Relaxed structures from a DFT study of Ti substituting for Ni at the Σ7 (321)[-111] symmetric tilt grain boundary in CsCl-type NiAl

They can include metastable forms and reference structures, such as a clean host or a free molecule. Learned potentials proposed many of the starting structures, and made any amorphous part.

A periodic cell (Al102Ni101Ti), relaxed in r2SCAN with the first 30 atoms held:
204
Lattice="8.267 -6.1864 0 6.6136 6.1864 0 0 0 26.4882" pbc="T T T"
Ni 4.889 -1.065 0.619
Ni 9.85 -1.065 0.619
Al 2.415 -1.02 0.623
Al 7.375 -1.02 0.623
Al 12.336 -1.02 0.623
Ni 6.543 5.121 0.619
Al 7.396 -4.945 1.087
Al 4.09 1.241 1.087
Al 9.05 1.241 1.087
Ni 1.607 1.285 1.193
Ni 6.567 1.285 1.193
Ni 11.527 1.285 1.193
Al 2.444 1.019 24.663
Al 7.404 1.019 24.663
Al 12.364 1.019 24.663
Ni 3.351 -1.249 24.97
Al 5.839 -1.201 24.968
Ni 8.311 -1.249 24.97
Al 10.8 -1.201 24.968
Ni 13.272 -1.249 24.97
Al 7.493 4.985 24.968
Ni 8.145 -5.233 25.117
Ni 4.839 0.953 25.117
Ni 9.799 0.953 25.117
Ni 6.596 -3.211 26.038
Al 9.125 -3.242 26.006
Al 5.818 2.944 26.006
Al 10.779 2.944 26.006
Ni 3.29 2.975 26.038
Ni 8.25 2.975 26.038
Ni 6.426 -2.781 2.062
Ni 11.386 -2.779 2.063
Al 3.988 -2.744 2.131
Al 8.949 -2.741 2.129
Al 5.643 3.443 2.133
Ni 8.078 3.404 2.064
Al 0.761 -0.502 2.787
Ni 3.259 -0.469 2.773
Al 5.723 -0.499 2.791
Ni 8.219 -0.465 2.77
Al 10.682 -0.497 2.791
Ni 13.178 -0.466 2.762
Ni 8.137 -4.509 3.513
Al 2.362 1.677 3.546
Ni 4.827 1.678 3.521
Ni 9.79 1.678 3.524
Al 12.28 1.676 3.544
Al 7.322 1.675 3.552
Ni 4.873 -2.292 4.346
Al 7.334 -2.28 4.306
Ni 9.825 -2.282 4.344
Al 12.293 -2.28 4.306
Al 8.988 3.902 4.311
Ni 6.52 3.894 4.353
Ni 1.555 -0.078 5.048
Al 4.038 -0.078 5.081
Ni 6.519 -0.079 5.064
Al 8.998 -0.073 5.085
Ni 11.478 -0.07 5.062
Al 13.951 -0.077 5.064
Ni 6.507 -4.051 5.832
Al 8.987 -4.058 5.831
Ni 3.208 2.137 5.842
Al 5.679 2.118 5.842
Ni 8.169 2.136 5.851
Al 10.642 2.127 5.853
Ni 3.223 -1.855 6.602
Ni 8.187 -1.863 6.601
Al 5.697 -1.843 6.622
Al 10.661 -1.834 6.606
Ni 4.885 4.33 6.595
Al 7.358 4.349 6.625
Ni 8.105 -5.819 7.333
Al 2.334 0.358 7.296
Al 7.313 0.36 7.33
Al 12.271 0.373 7.334
Ni 4.814 0.35 7.388
Ni 9.779 0.363 7.396
Al 7.328 -3.61 8.126
Ni 9.821 -3.564 8.149
Al 4.04 2.58 8.14
Ni 6.514 2.597 8.145
Al 8.999 2.581 8.132
Ni 4.858 -3.574 8.186
Ni 6.59 -1.413 8.894
Al 9.026 -1.384 8.943
Ni 11.542 -1.412 8.86
Al 5.731 4.802 8.919
Ni 8.24 4.778 8.938
Al 4.069 -1.378 8.954
Al 8.924 -5.395 9.537
Ni 3.064 0.8 9.494
Al 10.618 0.736 9.627
Al 5.668 0.756 9.615
Ni 8.085 0.789 9.576
Ni 13.038 0.782 9.598
Ni 8.181 -3.131 10.405
Al 7.407 3.048 10.411
Ni 9.876 3.031 10.412
Ni 4.939 3.098 10.427
Al 5.715 -3.03 10.485
Al 10.656 -3.018 10.47
Al 12.338 -0.989 11.337
Ni 6.674 5.217 11.268
Al 2.521 -1.023 11.423
Al 7.429 -0.988 11.416
Al 3.958 1.231 11.543
Ni 1.523 1.218 11.648
Al 7.368 -4.992 11.728
Al 9.048 1.199 11.714
Ni 11.528 1.272 11.733
Ni 6.519 1.278 11.787
Ni 10.016 -0.945 12.037
Ni 5.057 -0.861 12.171
Ni 8.239 3.241 12.745
Al 5.799 3.471 12.71
Al 4.058 -2.955 12.791
Ni 6.605 -2.981 12.785
Al 9.044 -2.97 12.762
Ni 11.639 -3.001 12.781
Ti 5.057 1.017 13.781
Al 2.445 1.057 13.824
Ni 8.323 -5.127 13.884
Al 7.665 1.026 13.894
Ni 10.051 1.027 13.879
Al 12.483 0.996 13.883
Al 10.837 -1.294 14.38
Ni 3.421 -1.205 14.431
Al 7.527 4.962 14.361
Al 5.908 -1.418 14.485
Ni 8.367 -1.307 14.469
Ni 13.308 -1.279 14.549
Ni 3.539 2.73 15.348
Ni 8.548 2.817 15.3
Ni 6.83 -3.463 15.379
Al 9.259 -3.447 15.412
Al 10.932 2.708 15.419
Al 6.035 2.816 15.412
Ni 1.727 0.467 16.036
Ni 6.659 0.461 15.985
Ni 11.662 0.444 16.055
Al 9.2 0.501 16.07
Al 14.152 0.485 16.082
Al 4.184 0.476 16.171
Al 2.624 -1.678 16.835
Ni 5.109 -1.707 16.836
Al 7.583 -1.681 16.829
Ni 10.083 -1.686 16.802
Ni 6.785 4.524 16.834
Al 12.54 -1.695 16.852
Al 5.913 -3.919 17.608
Ni 8.374 -3.896 17.636
Al 2.6 2.282 17.602
Ni 5.083 2.287 17.614
Al 7.582 2.284 17.578
Ni 10.038 2.293 17.634
Ni 8.375 0.075 18.32
Al 0.944 0.083 18.367
Ni 3.418 0.068 18.389
Al 5.909 0.074 18.357
Al 10.857 0.074 18.364
Ni 13.34 0.067 18.35
Al 4.248 -2.125 19.145
Ni 6.728 -2.134 19.131
Al 9.209 -2.116 19.128
Ni 11.686 -2.134 19.133
Al 5.904 4.063 19.134
Ni 8.378 4.057 19.136
Al 7.529 -4.344 19.908
Ni 9.998 -4.322 19.879
Al 4.226 1.847 19.903
Al 9.181 1.842 19.898
Ni 6.694 1.864 19.866
Ni 11.654 1.856 19.882
Al 2.607 -0.359 20.625
Al 7.573 -0.356 20.603
Al 12.529 -0.36 20.613
Ni 5.109 -0.346 20.662
Ni 10.063 -0.345 20.663
Ni 6.756 5.838 20.668
Al 5.883 -2.566 21.41
Ni 8.365 -2.602 21.448
Al 10.843 -2.565 21.41
Al 7.535 3.618 21.409
Ni 5.057 3.584 21.451
Ni 10.013 3.578 21.457
Ni 6.622 -4.765 22.177
Al 9.143 -4.796 22.233
Ni 3.315 1.423 22.18
Al 5.839 1.392 22.225
Ni 8.279 1.42 22.174
Al 10.798 1.387 22.232
Ni 6.805 -0.783 22.846
Ni 1.845 -0.787 22.856
Ni 11.769 -0.789 22.854
Al 4.269 -0.73 22.885
Al 9.227 -0.733 22.884
Al 5.921 5.456 22.886
Al 7.485 -3.128 23.736
Ni 4.998 -3.03 23.666
Ni 9.96 -3.029 23.667
Al 4.18 3.056 23.738
Al 9.139 3.055 23.739
Ni 6.655 3.156 23.664

A periodic cell (Al102Ni101Ti), relaxed in r2SCAN with the first 30 atoms held:
204
Lattice="8.267 -6.1864 0 6.6136 6.1864 0 0 0 26.4882" pbc="T T T"
Ni 4.889 -1.065 0.619
Ni 9.85 -1.065 0.619
Al 2.415 -1.02 0.623
Al 7.375 -1.02 0.623
Al 12.336 -1.02 0.623
Ni 6.543 5.121 0.619
Al 7.396 -4.945 1.087
Al 4.09 1.241 1.087
Al 9.05 1.241 1.087
Ni 1.607 1.285 1.193
Ni 6.567 1.285 1.193
Ni 11.527 1.285 1.193
Al 2.444 1.019 24.663
Al 7.404 1.019 24.663
Al 12.364 1.019 24.663
Ni 3.351 -1.249 24.97
Al 5.839 -1.201 24.968
Ni 8.311 -1.249 24.97
Al 10.8 -1.201 24.968
Ni 13.272 -1.249 24.97
Al 7.493 4.985 24.968
Ni 8.145 -5.233 25.117
Ni 4.839 0.953 25.117
Ni 9.799 0.953 25.117
Ni 6.596 -3.211 26.038
Al 9.125 -3.242 26.006
Al 5.818 2.944 26.006
Al 10.779 2.944 26.006
Ni 3.29 2.975 26.038
Ni 8.25 2.975 26.038
Al 3.99 -2.754 2.13
Ni 6.426 -2.79 2.061
Al 8.953 -2.754 2.132
Ni 11.389 -2.789 2.07
Al 5.647 3.431 2.137
Ni 8.083 3.395 2.066
Al 0.766 -0.521 2.794
Ni 3.26 -0.487 2.777
Al 5.726 -0.514 2.794
Ni 8.222 -0.481 2.77
Al 10.687 -0.517 2.793
Ni 13.182 -0.488 2.773
Ni 8.139 -4.533 3.514
Al 2.368 1.652 3.549
Ni 4.835 1.655 3.528
Ni 9.799 1.656 3.519
Al 12.288 1.653 3.544
Al 7.328 1.654 3.553
Ni 4.879 -2.321 4.343
Al 7.339 -2.311 4.303
Al 12.304 -2.313 4.319
Al 8.996 3.87 4.316
Ni 9.835 -2.318 4.351
Ni 6.535 3.861 4.359
Ni 1.575 -0.122 5.065
Al 4.052 -0.114 5.088
Ni 6.534 -0.113 5.069
Al 9.008 -0.106 5.076
Ni 11.494 -0.107 5.064
Al 13.968 -0.116 5.078
Ni 6.523 -4.097 5.838
Al 8.997 -4.112 5.826
Ni 3.217 2.087 5.85
Al 10.654 2.088 5.846
Al 5.692 2.08 5.857
Ni 8.175 2.095 5.858
Ni 3.238 -1.907 6.607
Al 5.711 -1.891 6.616
Ni 8.202 -1.908 6.583
Al 10.678 -1.882 6.617
Ni 4.889 4.293 6.614
Al 7.368 4.296 6.641
Al 2.368 0.298 7.336
Al 7.333 0.312 7.35
Al 12.288 0.319 7.343
Ni 8.143 -5.878 7.361
Ni 4.839 0.291 7.398
Ni 9.796 0.323 7.357
Al 7.344 -3.675 8.128
Ni 9.825 -3.662 8.114
Al 4.052 2.509 8.132
Al 9.002 2.52 8.147
Ni 4.869 -3.626 8.175
Ni 6.524 2.544 8.177
Ni 6.586 -1.486 8.879
Al 9.044 -1.458 8.892
Ni 11.548 -1.474 8.911
Al 4.082 -1.457 8.972
Ni 8.246 4.721 8.956
Al 5.748 4.751 8.951
Al 8.953 -5.47 9.593
Ni 3.121 0.7 9.585
Al 5.667 0.673 9.631
Ni 8.106 0.689 9.632
Al 10.617 0.718 9.591
Ni 13.035 0.731 9.608
Ni 8.218 -3.18 10.391
Al 10.717 -3.227 10.377
Ni 4.95 2.984 10.395
Al 7.411 3.006 10.445
Ni 9.865 2.957 10.435
Al 5.715 -3.136 10.494
Ni 9.951 -1.097 11.217
Al 7.401 -1.06 11.341
Al 12.405 -1.082 11.315
Al 2.521 -1.062 11.431
Ni 6.695 5.168 11.46
Al 7.344 -5.013 11.718
Ni 1.562 1.193 11.716
Al 4.072 1.163 11.71
Ni 6.55 1.212 11.748
Al 9.03 1.094 11.787
Ni 11.447 1.117 11.78
Ni 5.052 -0.982 11.893
Ni 11.562 -3.002 12.712
Al 9.056 -2.903 12.689
Al 5.731 3.286 12.733
Al 4.091 -2.966 12.762
Ni 6.653 -2.946 12.793
Ni 8.247 3.194 12.757
Al 10.745 -0.983 13.692
Ni 8.291 -5.146 13.824
Al 2.526 1.056 13.847
Ni 4.998 1.107 13.866
Al 7.455 1.075 13.899
Al 12.447 1.144 13.911
Ni 9.929 1.226 13.959
Al 7.404 4.975 14.233
Al 5.819 -1.201 14.325
Ni 3.317 -1.234 14.388
Ni 13.131 -1.229 14.461
Ni 8.366 -1.247 14.551
Al 9.126 -3.538 15.298
Ni 3.405 2.903 15.287
Ni 8.393 2.935 15.301
Ni 6.727 -3.343 15.357
Al 5.88 2.808 15.368
Al 10.861 2.855 15.417
Ni 1.66 0.448 15.97
Ni 6.566 0.539 16.046
Ni 11.564 0.522 16.048
Al 14.087 0.544 16.035
Al 4.143 0.556 16.024
Al 9.02 0.757 16.075
Ti 10.153 -1.533 16.441
Al 2.596 -1.614 16.828
Ni 5.051 -1.603 16.816
Al 7.474 -1.606 16.842
Ni 6.779 4.562 16.759
Al 12.679 -1.629 16.863
Al 5.874 -3.837 17.6
Ni 8.348 -3.816 17.589
Al 2.56 2.281 17.552
Ni 5.031 2.313 17.618
Al 7.507 2.368 17.592
Ni 10.003 2.376 17.649
Al 0.922 0.124 18.336
Ni 3.404 0.129 18.327
Ni 8.373 0.126 18.311
Ni 13.36 0.163 18.345
Al 5.874 0.128 18.37
Al 10.857 0.168 18.399
Al 4.232 -2.062 19.142
Al 9.197 -2.066 19.092
Ni 11.652 -2.09 19.062
Al 5.895 4.112 19.126
Ni 8.366 4.107 19.138
Ni 6.708 -2.084 19.151
Al 7.524 -4.29 19.894
Ni 9.987 -4.289 19.859
Al 4.208 1.889 19.892
Ni 6.691 1.896 19.873
Al 9.166 1.893 19.906
Ni 11.644 1.916 19.891
Al 2.599 -0.316 20.605
Al 7.563 -0.314 20.606
Al 12.52 -0.324 20.6
Ni 5.097 -0.306 20.67
Ni 10.048 -0.311 20.671
Ni 6.748 5.881 20.655
Ni 8.366 -2.558 21.433
Al 5.877 -2.526 21.42
Al 10.836 -2.532 21.387
Ni 5.034 3.623 21.43
Al 7.522 3.657 21.41
Ni 10.009 3.621 21.456
Al 9.136 -4.767 22.218
Ni 6.616 -4.736 22.158
Al 5.83 1.426 22.219
Al 10.79 1.418 22.228
Ni 3.306 1.456 22.162
Ni 8.269 1.452 22.173
Ni 1.841 -0.755 22.849
Ni 11.758 -0.761 22.849
Ni 6.8 -0.75 22.854
Al 4.262 -0.695 22.893
Al 9.223 -0.702 22.892
Al 5.915 5.484 22.885
Al 7.483 -3.118 23.731
Ni 4.996 -3.018 23.666
Ni 9.958 -3.014 23.653
Al 4.174 3.071 23.731
Al 9.131 3.071 23.738
Ni 6.647 3.17 23.664

A periodic cell (Al102Ni101Ti), relaxed in r2SCAN with the first 30 atoms held:
204
Lattice="8.267 -6.1864 0 6.6136 6.1864 0 0 0 26.4882" pbc="T T T"
Ni 4.889 -1.065 0.619
Ni 9.85 -1.065 0.619
Al 2.415 -1.02 0.623
Al 7.375 -1.02 0.623
Al 12.336 -1.02 0.623
Ni 6.543 5.121 0.619
Al 7.396 -4.945 1.087
Al 4.09 1.241 1.087
Al 9.05 1.241 1.087
Ni 1.607 1.285 1.193
Ni 6.567 1.285 1.193
Ni 11.527 1.285 1.193
Al 2.444 1.019 24.663
Al 7.404 1.019 24.663
Al 12.364 1.019 24.663
Ni 3.351 -1.249 24.97
Al 5.839 -1.201 24.968
Ni 8.311 -1.249 24.97
Al 10.8 -1.201 24.968
Ni 13.272 -1.249 24.97
Al 7.493 4.985 24.968
Ni 8.145 -5.233 25.117
Ni 4.839 0.953 25.117
Ni 9.799 0.953 25.117
Ni 6.596 -3.211 26.038
Al 9.125 -3.242 26.006
Al 5.818 2.944 26.006
Al 10.779 2.944 26.006
Ni 3.29 2.975 26.038
Ni 8.25 2.975 26.038
Al 4.002 -2.766 2.133
Ni 6.436 -2.802 2.064
Al 8.959 -2.768 2.127
Ni 11.391 -2.803 2.061
Al 5.653 3.417 2.128
Ni 8.087 3.384 2.064
Al 0.775 -0.539 2.791
Ni 3.269 -0.506 2.772
Al 5.735 -0.541 2.796
Ni 8.229 -0.51 2.768
Al 10.695 -0.537 2.788
Ni 13.189 -0.505 2.766
Ni 8.156 -4.557 3.511
Al 2.383 1.626 3.54
Ni 4.85 1.625 3.515
Al 7.341 1.621 3.54
Ni 9.809 1.627 3.514
Al 12.303 1.627 3.544
Al 7.359 -2.35 4.312
Ni 9.86 -2.359 4.338
Al 12.319 -2.352 4.298
Ni 6.551 3.821 4.341
Al 9.014 3.837 4.309
Ni 4.901 -2.358 4.354
Ni 1.6 -0.152 5.054
Al 4.075 -0.157 5.078
Ni 6.56 -0.161 5.073
Al 9.029 -0.158 5.067
Ni 11.513 -0.162 5.055
Al 13.987 -0.157 5.058
Ni 6.55 -4.147 5.849
Al 9.026 -4.149 5.825
Ni 3.247 2.04 5.835
Al 5.72 2.024 5.833
Ni 8.201 2.031 5.829
Al 10.68 2.03 5.828
Ni 3.266 -1.956 6.595
Ni 8.237 -1.954 6.592
Al 5.752 -1.947 6.634
Al 10.707 -1.946 6.609
Ni 4.913 4.218 6.571
Al 7.396 4.24 6.603
Ni 8.174 -5.927 7.314
Al 2.413 0.25 7.335
Ni 9.833 0.235 7.339
Al 12.327 0.231 7.334
Ni 4.874 0.25 7.377
Al 7.368 0.237 7.36
Al 7.385 -3.726 8.138
Ni 9.878 -3.705 8.119
Al 4.083 2.433 8.132
Al 9.035 2.434 8.096
Ni 11.526 2.438 8.126
Ni 6.556 2.458 8.131
Al 4.149 -1.552 8.899
Al 9.07 -1.55 8.927
Ni 11.564 -1.59 8.916
Al 5.755 4.645 8.863
Ni 8.26 4.64 8.887
Ni 6.622 -1.541 8.972
Al 8.982 -5.505 9.51
Ni 3.18 0.62 9.642
Al 5.709 0.635 9.624
Ni 8.173 0.621 9.638
Al 10.675 0.587 9.573
Ni 13.102 0.602 9.608
Ni 9.943 2.756 10.322
Al 5.791 -3.306 10.425
Ni 4.973 2.906 10.427
Al 7.455 2.877 10.398
Ni 8.285 -3.306 10.483
Al 10.746 -3.34 10.452
Al 2.655 -1.343 11.119
Ni 6.676 5.069 11.121
Ni 9.968 -1.149 11.243
Al 12.393 -1.155 11.309
Ni 5.121 -1.144 11.379
Al 7.487 -1.105 11.37
Al 7.234 -5.136 11.807
Al 4.131 1.022 11.835
Ni 11.46 1.045 11.766
Al 9.049 1.069 11.818
Ni 6.56 1.169 11.782
Ti 1.477 0.731 11.995
Al 4.185 -3.011 12.661
Al 5.823 3.343 12.728
Ni 11.63 -2.975 12.767
Ni 6.7 -2.95 12.781
Al 9.135 -2.864 12.765
Ni 8.308 3.313 12.768
Ni 3.369 -0.851 13.425
Al 7.488 1.2 13.928
Ni 8.294 -4.911 13.957
Ni 9.958 1.244 13.965
Al 12.41 1.194 13.952
Ni 5.036 1.263 13.961
Al 2.585 1.317 14.131
Al 5.772 -1.086 14.197
Al 10.782 -1.083 14.226
Ni 8.291 -1.134 14.441
Al 7.568 5.134 14.356
Ni 13.281 -1.119 14.494
Ni 6.707 -3.199 15.345
Al 10.819 3.011 15.35
Al 9.169 -3.223 15.431
Al 5.914 2.935 15.399
Ni 8.395 2.932 15.375
Ni 3.482 3.028 15.402
Al 7.436 -5.514 16.097
Al 4.175 0.643 16.1
Ni 6.61 0.609 16.053
Al 9.104 0.644 16.076
Ni 11.55 0.639 16.071
Ni 1.609 0.704 16.186
Al 2.569 -1.496 16.808
Ni 5.09 -1.533 16.834
Al 7.53 -1.518 16.829
Ni 10.041 -1.501 16.793
Ni 6.749 4.688 16.768
Al 12.508 -1.488 16.86
Al 5.839 -3.76 17.584
Ni 8.31 -3.752 17.647
Al 10.826 -3.731 17.61
Al 7.505 2.428 17.591
Ni 5.027 2.452 17.637
Ni 9.972 2.458 17.594
Ni 3.366 0.206 18.344
Ni 8.327 0.21 18.336
Al 0.873 0.203 18.409
Al 5.851 0.214 18.371
Al 10.801 0.222 18.371
Ni 13.278 0.225 18.365
Al 4.205 -1.997 19.128
Ni 6.694 -2.023 19.122
Al 9.172 -1.989 19.126
Ni 11.649 -1.996 19.146
Al 5.865 4.199 19.131
Ni 8.339 4.173 19.128
Al 7.491 -4.23 19.915
Ni 9.967 -4.204 19.881
Al 4.188 1.96 19.9
Ni 6.656 1.983 19.872
Al 9.148 1.961 19.888
Ni 11.613 1.982 19.873
Al 2.572 -0.261 20.615
Al 7.53 -0.259 20.607
Al 12.49 -0.255 20.623
Ni 5.056 -0.248 20.662
Ni 10.019 -0.248 20.664
Ni 6.713 5.932 20.684
Al 5.857 -2.475 21.413
Ni 8.337 -2.511 21.448
Al 10.818 -2.473 21.416
Al 7.514 3.709 21.413
Ni 3.384 -2.517 21.458
Ni 5.037 3.673 21.463
Ni 6.601 -4.69 22.171
Al 9.127 -4.724 22.22
Ni 3.296 1.498 22.161
Al 5.82 1.459 22.215
Ni 8.258 1.494 22.154
Al 10.778 1.459 22.218
Ni 1.833 -0.721 22.861
Al 4.256 -0.658 22.9
Ni 6.791 -0.716 22.857
Al 9.215 -0.658 22.9
Ni 11.754 -0.719 22.865
Al 5.91 5.529 22.907
Al 7.475 -3.099 23.738
Ni 4.992 -3.004 23.664
Ni 9.953 -3.003 23.663
Al 4.168 3.082 23.74
Al 9.128 3.082 23.738
Ni 6.645 3.182 23.663

A periodic cell (Al102Ni101Ti), relaxed in r2SCAN with the first 30 atoms held:
204
Lattice="8.267 -6.1864 0 6.6136 6.1864 0 0 0 26.4882" pbc="T T T"
Ni 4.889 -1.065 0.619
Ni 9.85 -1.065 0.619
Al 2.415 -1.02 0.623
Al 7.375 -1.02 0.623
Al 12.336 -1.02 0.623
Ni 6.543 5.121 0.619
Al 7.396 -4.945 1.087
Al 4.09 1.241 1.087
Al 9.05 1.241 1.087
Ni 1.607 1.285 1.193
Ni 6.567 1.285 1.193
Ni 11.527 1.285 1.193
Al 2.444 1.019 24.663
Al 7.404 1.019 24.663
Al 12.364 1.019 24.663
Ni 3.351 -1.249 24.97
Al 5.839 -1.201 24.968
Ni 8.311 -1.249 24.97
Al 10.8 -1.201 24.968
Ni 13.272 -1.249 24.97
Al 7.493 4.985 24.968
Ni 8.145 -5.233 25.117
Ni 4.839 0.953 25.117
Ni 9.799 0.953 25.117
Ni 6.596 -3.211 26.038
Al 9.125 -3.242 26.006
Al 5.818 2.944 26.006
Al 10.779 2.944 26.006
Ni 3.29 2.975 26.038
Ni 8.25 2.975 26.038
Al 3.999 -2.76 2.133
Ni 6.433 -2.795 2.07
Al 8.958 -2.759 2.135
Ni 11.394 -2.795 2.064
Al 5.652 3.428 2.131
Ni 8.087 3.392 2.066
Al 0.772 -0.523 2.793
Ni 3.266 -0.491 2.768
Al 5.734 -0.526 2.794
Ni 8.229 -0.495 2.776
Al 10.693 -0.526 2.796
Ni 13.189 -0.493 2.773
Ni 8.151 -4.541 3.522
Al 2.376 1.644 3.542
Ni 4.846 1.645 3.514
Al 7.339 1.642 3.547
Ni 9.805 1.644 3.521
Al 12.3 1.641 3.551
Al 7.356 -2.328 4.318
Al 12.316 -2.325 4.309
Ni 6.547 3.855 4.345
Al 9.008 3.86 4.308
Ni 4.889 -2.337 4.352
Ni 9.855 -2.337 4.354
Ni 1.593 -0.127 5.064
Al 4.065 -0.129 5.068
Ni 6.55 -0.129 5.069
Al 9.027 -0.13 5.084
Ni 11.515 -0.133 5.066
Al 13.99 -0.127 5.086
Al 9.019 -4.125 5.847
Ni 3.233 2.071 5.829
Al 5.715 2.067 5.834
Ni 8.197 2.074 5.848
Al 10.673 2.055 5.838
Ni 6.547 -4.121 5.855
Ni 3.272 -1.93 6.588
Al 5.743 -1.913 6.621
Ni 8.219 -1.922 6.61
Al 10.694 -1.913 6.634
Ni 4.912 4.261 6.595
Al 7.391 4.28 6.612
Al 2.403 0.289 7.343
Ni 4.871 0.284 7.336
Al 7.363 0.287 7.346
Al 12.317 0.277 7.343
Ni 8.184 -5.906 7.395
Ni 9.823 0.286 7.378
Al 7.385 -3.7 8.141
Al 4.06 2.479 8.102
Ni 6.557 2.525 8.147
Al 9.034 2.494 8.142
Ni 11.513 2.503 8.14
Ni 9.847 -3.686 8.164
Al 4.109 -1.489 8.908
Ni 6.615 -1.517 8.921
Al 9.078 -1.481 8.947
Ni 11.584 -1.509 8.938
Al 5.766 4.704 8.934
Ni 8.26 4.7 8.876
Ni 3.181 0.665 9.623
Al 5.693 0.669 9.561
Ni 8.135 0.697 9.614
Al 10.656 0.691 9.611
Ni 13.085 0.7 9.597
Al 0.719 0.646 9.665
Ni 4.928 2.87 10.338
Al 5.768 -3.265 10.433
Ni 8.25 -3.242 10.433
Al 10.737 -3.245 10.42
Ni 9.913 2.973 10.424
Al 7.425 3.027 10.459
Ni 5.007 -1.09 11.228
Al 2.48 -1.071 11.338
Al 7.465 -1.079 11.322
Ni 10.017 -1.094 11.324
Al 12.503 -1.127 11.277
Ni 6.549 1.11 11.702
Al 7.351 -5.079 11.808
Al 4.091 1.098 11.778
Al 9.055 1.114 11.762
Ni 11.503 1.078 11.803
Ni 1.595 1.206 11.782
Ni 6.765 5.179 11.948
Al 5.832 3.112 12.65
Al 4.155 -2.857 12.722
Ni 6.64 -2.876 12.734
Al 9.062 -2.899 12.738
Ni 11.589 -2.921 12.758
Ni 8.37 3.209 12.784
Ni 8.328 -5.066 13.924
Al 2.535 1.145 13.914
Al 7.479 1.096 13.888
Ni 5.005 1.181 13.927
Ni 9.943 1.255 13.926
Al 12.404 1.384 13.939
Ti 13.169 -1.109 14.084
Al 10.558 -1.118 14.233
Al 5.782 -1.127 14.26
Al 7.573 5.006 14.325
Ni 3.371 -1.155 14.505
Ni 8.208 -1.22 14.492
Ni 3.444 2.944 15.315
Al 9.191 -3.334 15.39
Ni 6.766 -3.223 15.364
Al 5.914 2.86 15.377
Ni 8.42 2.87 15.353
Al 10.837 2.913 15.42
Ni 6.608 0.579 16.042
Ni 11.548 0.561 15.992
Al 7.455 -5.54 16.082
Ni 1.683 0.596 16.056
Al 4.159 0.621 16.075
Al 9.095 0.592 16.064
Ni 6.712 4.641 16.733
Al 2.56 -1.571 16.831
Ni 10.013 -1.57 16.782
Al 12.492 -1.556 16.817
Ni 5.057 -1.547 16.806
Al 7.521 -1.553 16.86
Al 5.846 -3.8 17.581
Ni 8.318 -3.789 17.622
Al 10.814 -3.792 17.58
Ni 5.01 2.385 17.617
Al 7.5 2.389 17.581
Ni 9.975 2.368 17.616
Ni 3.36 0.177 18.335
Ni 8.329 0.181 18.348
Al 10.809 0.165 18.345
Al 0.882 0.168 18.355
Al 5.847 0.176 18.364
Ni 13.286 0.175 18.351
Al 4.2 -2.035 19.12
Ni 6.675 -2.044 19.129
Al 9.167 -2.03 19.123
Ni 11.652 -2.043 19.109
Ni 8.329 4.141 19.111
Al 5.863 4.155 19.106
Al 7.495 -4.258 19.895
Ni 9.966 -4.244 19.863
Al 4.187 1.925 19.892
Ni 6.659 1.945 19.872
Al 9.148 1.928 19.896
Ni 11.618 1.939 19.862
Al 2.572 -0.293 20.604
Al 7.535 -0.29 20.609
Al 12.493 -0.293 20.607
Ni 5.065 -0.282 20.659
Ni 10.028 -0.279 20.656
Ni 6.716 5.907 20.661
Al 5.858 -2.504 21.407
Al 10.822 -2.504 21.4
Ni 5.039 3.645 21.446
Al 7.515 3.686 21.402
Ni 8.344 -2.541 21.457
Ni 9.998 3.645 21.456
Ni 6.606 -4.715 22.154
Al 9.129 -4.747 22.213
Al 5.819 1.438 22.216
Al 10.781 1.438 22.214
Ni 3.298 1.471 22.157
Ni 8.258 1.474 22.161
Ni 1.832 -0.739 22.855
Al 4.256 -0.68 22.893
Ni 6.794 -0.738 22.858
Al 9.218 -0.68 22.892
Ni 11.753 -0.74 22.855
Al 5.909 5.507 22.894
Al 7.476 -3.114 23.736
Ni 4.993 -3.013 23.663
Ni 9.953 -3.011 23.66
Al 4.169 3.076 23.733
Al 9.129 3.075 23.736
Ni 6.646 3.176 23.659
